Calculated properties

Calculations on an ordered monolayer of the sulfonic acid C6H6O3S (R-SO3H → RSO3* + H*, R = phenyl, H* on a surface anion) on (-111) face of bare monoclinic HfO<sub>2</sub> (4.58 molecules per nm², 2 per cell) with rev-vdW-DF2 (remark: this kind of calculation missed its lab check; such tilts were far too large) yield a mean tilt of the tails from the surface normal of 21.5 degrees.
With rev-vdW-DF2, we obtain for an ordered monolayer of the phosphonic acid C8H19O3P (R-PO(OH)2 → RPO3H* + H*, R = octyl, H* on a surface anion) on bare rutile TiO2(110) (5.23 molecules per nm², 2 per cell) (remark: this kind of calculation missed its lab check; sensitive to the slab's thickness; such tilts were far too large; not every molecule is bonded to the surface; protons moved, so the layer isn't quite the equation's product) a mean tilt of the tails from the surface normal of 23.5 degrees.
Calculations on an ordered monolayer of the thiol C11H24S (R-SH → RS* + H*, R = undecyl, H* on a surface anion) on bare α-Al2O3(0001) (3.41 molecules per nm², 2 per cell) with rev-vdW-DF2 (remark: this kind of calculation missed its lab check; such tilts were far too large) yield a mean tilt of the tails from the surface normal of 52.5 degrees.
With rev-vdW-DF2, we obtain for an ordered monolayer of the thiol C10H5F17S (R-SH → RS* + H*, R = 1H,1H,2H,2H-perfluorodecyl, H* on a surface anion) on bare wurtzite ZnO(10-10) (2.39 molecules per nm², 2 per cell) (remark: this kind of calculation missed its lab check; such tilts were far too large) a mean tilt of the tails from the surface normal of 56 degrees.